Simulation summary

* monoclinic hafnium(IV) oxide, beryllium substitutional on hafnium (Be(Hf)), charge -1, spin 1/2, about C1 symmetry, nucleus: O with 3 Hf at 2.11 to 2.24 Å and 1 O at 2.19 Å, with the most spin: DFT-HSE06 (remark: this charge is never the stable one) isotropic hyperfine parameter a for ¹⁷O -38.6 MHz, axial component of the ¹⁷O hyperfine tensor, (A∥ − A_iso)/2 -104 MHz, ¹⁷O quadrupolar coupling constant CQ -10.8 MHz, asymmetry parameter of the electric-field-gradient (EFG) tensor 0.09, site spin magnetisation (Voronoi-cell integration) 0.662 electrons, s-orbital spin population in the atom's PAW sphere 0.010 electrons
* gas-phase protolysis Cu(hfac)(cod) + HI → Cu(cod)I + Hhfac, Hhfac: hexafluoroacetylacetone (enol), cod: 1,5-cyclooctadiene, hfac: hexafluoroacetylacetonate: r2SCAN-D4//ωB97X-D3(BJ) (remark: the same calculation in ωB97M-V missed its lab check on activation energies) activation enthalpy ΔH‡ at 298 K for the singlet pathway from isolated reactants 14.7 kJ mol⁻¹
* zinc-blende indium monoantimonide, lithium substitutional on indium (Li(In)): DD-RSH-CAM (remark: a further charge may be stable; this method missed its lab check) highest stable defect charge state 0.00 e, lowest value of q among the stable charge states -2 e
* near-interface V_O plus F for Al₂O₃ on As-terminated In₀.₅Ga₀.₅As(001), 2.8 Å inside the amorphous Al₂O₃ layer from interface 1, the top As-terminated (001) In₀.₅Ga₀.₅As face: HISS (remark: one site in one model; shallow levels aren't counted) sole stable charge state within the In₀.₅Ga₀.₅As band gap 1 e
* chlorine grain boundary diffusion in fcc copper at the Σ9 (114)[1-10] symmetric tilt GB: DFT-PBEsol (remark: the same calculation in r2SCAN missed its lab check) Cl–V pair migration energy along [1-10] (Cu sites) 0.79 eV, Cl–V pair migration energy along [22-1] (Cu sites) 1.15 eV, energy barrier for Cl interstitial or interstitialcy migration along [1-10] 0.74 eV
* one water molecule incorporated either molecularly or dissociatively (two OH) in amorphous InGaO of composition In:Ga = 1:5, averaged over void-adjacent sites: HISS (remark: a learned potential made the glass; not checked against measurements, and a related check on crystals missed) E(2 OH) − E(intact molecule) -0.38 eV
* one F adatom on a single-layer h-BN sheet: r2SCAN+rVV10 minimum adatom–B distance in the ground-state adsorption geometry 1.43 Å, height h at the preferred adsorption site, above the top atom of the clean surface 2.05 Å, q_Bader at the most stable adsorption site -0.84 e, magnitude of the Hirshfeld atomic spin population N↑ − N↓ of the adatom at the minimum-energy site 0.04 μ_B
* titanium disilicide (Fddd), random substitution of titanium by platinum, Ti-site fraction 9%, overall site fraction 2.9/100: DFT-PBEsol calculated density 4.69 g/cm^3, volumetric strain with respect to the ideal crystal with an equal number of sites (error bar of at least 0.5 percentage points) 0.0 %
* added Hf atom in a-SiN:H (H content 20 at.%), charge state 0, ground-state site in each structural model, averaged over models: r2SCAN+rVV10 on r2SCAN geometries (remark: not checked against measurements; the glass is a bond-switching model; the glass settled further in some cells) E_sol (ref. bulk Hf) -1.06 eV, E_sol (ref. free Hf atom) -7.74 eV
* aqueous Si-Si bond cleavage of Si(OH)F-Si by water with NH₃ assisting, ten-atom silicon cage capped with H, edge site, as on the (100) face (cluster model), with 3 extra explicit water molecules and 1 M etchant, via an associative route: ωB97M-V/C-PCM//B3LYP-D4 (remark: this method missed its lab check) Gibbs free energy of the product complex relative to the separated reactants at 25 °C -76.5 kJ mol⁻¹
* In-Ga-Zn oxide (amorphous, 5:1:3 metal atomic ratio), O atom (bonded to 2 In and 2 Zn; 3.03 Å from the defect) at an O vacancy holding one H (charge +1; as H on metal; the missing O was bonded to 2 In and 2 Zn; nearest metals Zn at 1.9 Å, Zn at 2.0 Å, In at 2.2 Å, In at 2.4 Å and Ga at 3.3 Å): DFT-r2SCAN (remark: not checked against measurements; a learned potential made the glass; without the cell's charged background, about 0.2 eV higher per unit of positive charge; with the core hole its sign may differ) initial-state ΔBE(O 1s) vs. the O mean in the defect-free film -0.09 eV, initial-state ΔBE(O 1s) vs. the same atom without the defect 0.00 eV
* the aqueous cleavage of the Ge-N bond of GeF3-NHGe(OH)3 (a cluster model of the oxidised surface of a nitride of Ge) by F⁻, 3 further explicit waters, etchant at 1 mol/L, associative path: PBE0-D3(BJ)/SMD//B3LYP-D4 (remark: this method missed its lab check) Gibbs free energy barrier at 25 °C (largest rise from the reactants or any preceding minimum) 47.1 kJ mol⁻¹, log₁₀(k_TST/s⁻¹) per bond (25 °C, [etchant] = 1 M) 4.5
* amorphous InGaZnO4 with 6.9 OH per nm², band of the Al-O stretch of OH bonded to Al and In (mixed with the symmetric Al-C stretch of CH3 bonded to Al; 2 modes per cell) at the reacting site after the step O-H* + AlMe3 → O-AlMe2* + CH4, 1.2 nm² cell: rev-vdW-DF2 (remark: not checked against measurements; one small patch, and a learned potential made the glass; the product may have lower forms) infrared band strength per cell for out-of-plane polarisation 10 km/mol
* monoclinic P21/c ZrO₂ co-doped with Mg (3.12%) and Nb (6.25%) on the cation sublattice, σ = 0, single SQS configuration, Zr₂₉Nb₂MgO₆₄: DFT-PBEsol (remark: not checked against measurements) relative energy with respect to the ferroelectric Pca2_1 phase -50.7 meV per formula unit
* β-trisilicon tetranitride (P6₃/m), germanium substitutional on silicon paired with a germanium substitutional on silicon (Ge(Si)–Ge(Si)), charge -2, atom: N with 1 Si at 1.68 Å and 2 Ge at 1.78 to 1.97 Å, 1.8 Å from the defect: r2SCAN ΔSCF (remark: such values missed their lab check) nitrogen 1s core-electron binding energy minus its value at the same site in the defect-free lattice -1.99 eV, ΔEB(N 1s) relative to the perfect-crystal N site average -1.89 eV, N 1s BE shift due to initial-state effects, relative to the same lattice site in the pristine bulk -1.49 eV, core-hole screening component of the nitrogen 1s XPS chemical shift vs. the same crystallographic site in the defect-free crystal -0.50 eV
* first transition state in the aqueous cleavage of the Si-N bond of Si(CH3)(OH)2-NHSiH3 (a cluster model of SiCN) by HF with H3PO4, 3 further explicit waters, etchant at 1 mol/L, its parts already together, associative path; at this point: Si-F forms and H transfer: ωB97M-V/SMD//B3LYP-D4 bond order (Wiberg) of the Si–N linkage to the departing fragment 0.50, IAO atomic charge at the Si centre 1.78 e, IAO partial charge of the leaving nitrogen atom -0.95 e, Wiberg bond order (WBO) of the forming silicon–fluorine bond 0.17